amorphous SiO2 with 4.1 OH per nm², reaction O-H* + Ti(NMe2)4 → O-Ti(NMe2)3* + HNMe2 (Ti(NMe2)4 = tetrakis(dimethylamido)titanium) at a full inhibitor layer of acetic acid (bound by AcOH + OH* → C2H3O2* + H2O; 3.4 per nm²), less one molecule per cell,, 1.45 nm² cell, gas at 10 Pa by transition-state theory on HSE06-D3(BJ)//r2SCAN+rVV10 (remark: not checked against measurements; from a constrained structure, not a true saddle; one patch of a glass that a learned potential made; the slab has a lower form; with estimated vibrations) -> Arrhenius activation energy E_a with the adsorbed state as initial state, T = 250 °C 0.15 eV, log10 of the rate constant from the adsorbed state in s⁻¹ at 250 °C 8.3, log10 k_r (reverse reaction, k_r in s⁻¹) at 250 °C 4.8, log10 of the fraction of impinging molecules that react at 250 °C -3.3